Formula, Space group, Functional, Result
Na2Mn2Si2O7, "P21/c, monoclinic", r2SCAN+U, ⟨q_Bader⟩(Na) 0.89 e; ⟨q_Bader⟩(Mn) 1.53 e; ⟨q_Bader⟩(Si) 3.30 e; ⟨q_Bader⟩(O) -1.63 e
Ta2NbGe, "Cmcm, orthorhombic", DFT (r2SCAN), ⟨q_Bader⟩(Ta) 0.39 e; ⟨q_Bader⟩(Nb) 0.67 e; ⟨q_Bader⟩(Ge) -1.45 e
Na5CaH7, "Cmcm, orthorhombic", DFT (r2SCAN), ⟨q_Bader⟩(Na) 0.82 e; ⟨q_Bader⟩(Ca) 1.49 e; ⟨q_Bader⟩(H) -0.80 e
Ag3Mo2O8, "Cmce, orthorhombic", DFT (r2SCAN), ⟨q_Bader⟩(Ag) 0.91 e; ⟨q_Bader⟩(Mo) 2.67 e; ⟨q_Bader⟩(O) -1.01 e
LaBeTiN3, "P21/m, monoclinic", DFT (r2SCAN), ⟨q_Bader⟩(La) 1.89 e; ⟨q_Bader⟩(Be) 1.70 e; ⟨q_Bader⟩(Ti) 2.07 e; ⟨q_Bader⟩(N) -1.89 e
SrMg6Zn2, "P4/mmm, tetragonal", DFT (r2SCAN), ⟨q_Bader⟩(Sr) 1.34 e; ⟨q_Bader⟩(Mg) 0.45 e; ⟨q_Bader⟩(Zn) -2.02 e
C30H34P2S2, "P1, triclinic", r2SCAN+rVV10, ⟨q_Bader⟩(C) -0.15 e; ⟨q_Bader⟩(H) 0.04 e; ⟨q_Bader⟩(P) 2.53 e; ⟨q_Bader⟩(S) -1.03 e
Y2SnGe2, "Cmmm, orthorhombic", DFT (r2SCAN), ⟨q_Bader⟩(Y) 1.59 e; ⟨q_Bader⟩(Sn) -0.91 e; ⟨q_Bader⟩(Ge) -1.13 e
TaNiIrPt, "I-4m2, tetragonal", DFT (r2SCAN), ⟨q_Bader⟩(Ta) 1.71 e; ⟨q_Bader⟩(Ni) 0.01 e; ⟨q_Bader⟩(Ir) -0.83 e; ⟨q_Bader⟩(Pt) -0.89 e
W4PCl11, "P1, triclinic", r2SCAN+U+rVV10, ⟨q_Bader⟩(W) 1.66 e; ⟨q_Bader⟩(P) -0.20 e; ⟨q_Bader⟩(Cl) -0.59 e
Bi2CuF11, "P-1, triclinic", r2SCAN+U, ⟨q_Bader⟩(Bi) 2.81 e; ⟨q_Bader⟩(Cu) 1.53 e; ⟨q_Bader⟩(F) -0.65 e
BiCl3, Pnma, r2SCAN+rVV10, ⟨q_Bader⟩(Bi) 1.76 e; ⟨q_Bader⟩(Cl) -0.59 e